a free-standing (010) film of 6 cation layers cut from non-polar orthorhombic (Pbcn) ZrO2, indexed on a 5.0 × 5.6 × 5.2 Å cell, with 1 H2O taken up on each face per 26 Å² cell
functional: HSE06 on r2SCAN+rVV10 geometries
remark: not checked against measurements; the Pbcn crystal isn't quite a minimum; the bare film is only metastable; it may have no barrier to the lower form; sensitive to the arrangement of H; only metastable
ΔIP vs. bare film (bulk VBM reference, mean of both surfaces): 2.54 eV

a-Si:H with 10 at.% H (H$_{12}$Si$_{108}$ model), reaction Si-Si + CH3OH → Si-OCH3 + H-Si of one molecule with one Si-Si bond, at one 2.43 Å bond picked for a low product, with the attacked Si bonded to 4 Si, and the leaving Si to 4 Si at angles of 62°, 91° and 119° to the bond
functional: rev-vdW-DF2 on r2SCAN+rVV10 geometries
remark: barely checked against measurements; a learned potential made the glass; other bonds change too; probably about 0.2 eV too low, to judge by coupled cluster on molecules; next to no barrier is left with zero-point energy; a higher saddle may lie on the way
activation energy E$_{a}$ from the lowest-energy pre-reaction state at the bond: 0.14 eV

diamond cubic Si (Fd-3m), Ga on Si's site next to Se on Si's site, charge 0, spin 1/2, about C3v symmetry, nucleus: Si with 4 Si at 2.36 Å, 5.84 Å from the atom with the most spin, mean of 3 alike
functional: r2SCAN on HSE06 geometries
remark: probably depends on the cell's size; the isotropic part lacks core polarization
Si-29 contact hyperfine constant: -16.8 MHz
anisotropic part b of the silicon-29 hyperfine interaction (where A∥ = a + 2b): -0.29 MHz

Ge(111) terminated with one H per outermost Ge atom, etch step (*Ge)GeF3 + H(g) → *Ge• + GeHF3(g) (H• breaking the last Ge-Ge back bond), in-plane supercell area: 1.25 nm2
functional: HSE06-D3(BJ)//r2SCAN+rVV10
remark: this method missed its lab check on barriers; no saddle was found; semilocal DFT tends to lower or remove radicals' barriers
overall activation energy with desorption included, taken as the largest climb from any state to a later one: 0.33 eV

I-substituted CdTe (F-43m, 6.25% I occupancy on the Te site, 9.0×10²⁰ cm⁻³), periodic neutral dopants, pristine r2SCAN+rVV10 cell
functional: r²SCAN
remark: the same calculation in HSE06 missed its lab check
relative change in optical effective mass due to spin-orbit coupling for the undoped host with rigid bands at the same electron density: 1 %

the reaction Al(CH3)3* → Al(CH3)2* + CH3* on Al/Ni-terminated NiAl(110) precovered with 5.3 CH3 per nm², 0.94 nm² cell
functional: harmonic transition-state theory on rev-vdW-DF2
remark: this method missed its lab check on clean surfaces' barriers; the saddle has no imaginary mode on a rigid slab
log10 k$_{b}$ (s⁻¹ per site, unit coverages) at 300 °C: 8.4

amorphous In-Zn oxide (In:Zn = 2:1), O atom (bonded to 2 In and 2 Zn; 2.67 Å from the defect) at an O vacancy holding one H (charge +1; as H on metal; the missing O was bonded to 4 In; nearest metals In at 1.9 Å, In at 2.1 Å, In at 2.4 Å, In at 2.6 Å and In at 3.3 Å)
functional: r²SCAN
remark: such values missed their lab check; a learned potential made the glass; the sign means little, as η is near 1
NQCC C_Q for ¹⁷O: 3.31 MHz
η$_{Q}$: 0.91

o-hafnium oxide (Pca2$_{1}$), Ti dopant on a Hf site, charge +1, spin 1/2, about C1 symmetry, nucleus: Hf with 7 O at 2.03 to 2.26 Å, 2.26 Å from the atom with the most spin
functional: DD-PBE0 on HSE06 geometries
remark: hardly checked against measurements for such a metal; a lower, rearranged state exists; the electron may be partly the host's own; the isotropic part lacks core polarization
isotropic component of the ¹⁷⁷Hf hyperfine tensor: -8.08 MHz
axial part (A∥ − A$_{iso}$)/2 of the ¹⁷⁷Hf hyperfine tensor: 0.40 MHz

IGZO (P2/m), complex formed by a W dopant on an In site and a Ga-site vacancy, Ga and Zn ordered in rows, charge -1, spin 1/2, on the In site with 6 O at a mean 2.19 Å, about C1 symmetry, nucleus: In with 6 O at 2.12 to 2.26 Å, 3.34 Å from the atom with the most spin
functional: HSE06
remark: sensitive to the k-mesh; the isotropic part lacks core polarization
¹¹⁵In hyperfine A-tensor eigenvalue with the smallest absolute value: 313 MHz
A(¹¹⁵In) principal value (second largest in magnitude): 314 MHz
A(¹¹⁵In) principal value (largest in magnitude): 327 MHz

h-boron nitride (P6$_{3}$/mmc), complex formed by a C dopant on a N site and a B-site vacancy, at the measured lattice, charge -1, spin 1/2, about C1 symmetry, nucleus: B with 3 N at 1.46 to 1.59 Å, 3.06 Å from the atom with the most spin
functional: HSE06
remark: a lower, rearranged state exists
nuclear quadrupole coupling constant of ¹¹B: 3.21 MHz
quadrupolar asymmetry parameter η$_{Q}$: 0.27
spin density integrated over the atom's Voronoi cell: 0.018 electrons
integrated p spin density inside the atomic PAW sphere: 0.007 electrons

amorphous mixed oxide of indium, gallium and zinc in the atomic proportions 3:2:1, Zn atom (bonded to 4 O; 2.70 Å from the defect) at interstitial H (charge -1; as H on metal; nearest metals Ga at 1.6 Å, In at 2.3 Å, Zn at 2.7 Å, In at 2.8 Å and In at 3.3 Å)
functional: LAK on r2SCAN geometries
remark: such values missed their lab check; a learned potential made the glass; usually not the lowest form at this charge
⁶⁷Zn quadrupole coupling constant (C_Q): 26.5 MHz

interstitial O in the SiO$_{2}$/Si(111) interface region, d = 6.2 Å from interface 1 into a-SiO$_{2}$, bonding: 2 Si (q = 0), 2 Si (q = -2)
functional: HISS
remark: one site in one model; includes a wider rearrangement of the stack; the defect moves or rebonds away from this site; not converged with the cell's size; its depth differs with its charge; the same calculation in HSE06 missed its lab check
ε(0/-2) − E$_{VBM}$, Si: 0.56 eV

a parallel bilayer of CdCl2 on ZrSe2 in AbC BcA stacking, sites lettered from the bottom, anions in capitals, strained to a common lattice
functional: LDA
remark: not checked against measurements
energy of the valence band top measured from the vacuum level above: -5.658 eV
CBM vs. vacuum (top surface): -5.373 eV

alpha-Al2O3 (R-3c), C on O's site next to La on Al's site, in its lowest form at each charge
functional: HSE06
remark: the supercell may bias an open shell's anisotropy; not checked against measurements
lowest of the three principal elastic dipole components, charge -1, Fermi level pinned to the VBM (positive = lattice dilation): 22.9 eV
elastic dipole tensor, middle principal component, q = -1, E$_{F}$ at VBM, positive if the defect expands the lattice: 46.8 eV
highest elastic dipole principal value for the defect with charge -1, Fermi level at the top of the valence band (expansion positive): 51.3 eV

AlN(10-10), with one NH2 on each top Al and one H on each top N, Cl atom (bonded to Mo; Cl-Mo 2.54 Å) of intact adsorbed MoO2Cl2, coverage 1.08 per nm²
functional: r2SCAN ΔSCF on r2SCAN+rVV10 geometries
remark: not checked against measurements
ΔBE(Cl 2p3/2) vs. Cl bonded to Mo in MoO$_{2}$Cl$_{2}$(g): -4.50 eV
initial-state component of the Cl 2p3/2 binding energy shift with respect to Cl bound to Mo in gaseous MoO$_{2}$Cl$_{2}$: -3.31 eV
final-state contribution to the Cl 2p3/2 core-level shift relative to Cl bonded to Mo in gas-phase MoO$_{2}$Cl$_{2}$: -1.19 eV

a-SiO$_{2}$ at a surface coverage of 4.1 OH/nm², reaction (O)2SiH(NMe2)* + H2O → (O)2SiH(OH)* + HNMe2 (co-reactant's ligand exchange; following O-H* + SiH(NMe2)3 → O-SiH(NMe2)2* + HNMe2 and then O-H* + O-SiH(NMe2)2* → (O)2SiH(NMe2)* + HNMe2; the grafted Si is bonded to two O of the surface), computational cell spanning 1.45 nm^2
functional: r2SCAN+rVV10
remark: one patch of a glass that a learned potential made
vacuum-aligned highest occupied eigenvalue of the initial slab: -5.88 eV
slab LUMO energy relative to vacuum before the reaction step: -1.58 eV
μ$_{z}$(TS) − μ$_{z}$(initial surface) per cell with z pointing out of the surface: 0.31 e Å